Calculated properties

| Crystal | Symmetry | System | Method | Remark | Result |
|---|---|---|---|---|---|
| tantalum niobium carbide TaNbC2 | P-6m2 | - | DFT-PBE | doubtful | density of states N(E) averaged over approximately EF ± 0.2 eV 0.209 states/eV per atom |
| A15 AuZr3 | - | - | DFT-PBE | - | density of states N(E) averaged over approximately EF ± 0.2 eV 1.049 states/eV per atom |
| tungsten molybdenum nitride WMoN2 | P-3m1 | +3.6% biaxial strain in the (0001) plane, other dimensions held | DFT-PBEsol | - | density of states N(E) averaged over approximately EF ± 0.2 eV 0.469 states/eV per atom; Fermi velocity averaged over the Fermi surface 6.869 10⁵ m/s; E_strain 61.47 meV per atom; mean in-plane stress σ∥ (positive = tensile) 26.26 GPa |
| MnFe2 | Cmmm | - | DFT (LDA) | - | density of states N(E) averaged over approximately EF ± 0.2 eV 1.330 states/eV per atom; spin polarization ratio near the Fermi energy 45.09 %; maximum local spin moment 2.159 Bohr magnetons |